First-principles data

[PBE] (11-20) AsGaInP surface (space group R3m), 6.2 Å film: computed minimum vertical band gap = 0.683 eV
[r2SCANh] TlVO3 (thallium metavanadate) (space group Pbcm), (010) surface, 5.5 Å film: computed minimum vertical band gap = 4.257 eV